## tetragonal MnO (#136)
r²SCAN+U results
epitaxial strain on iron (001) at the optimal symmetry-conserving lattice match: 0.4 %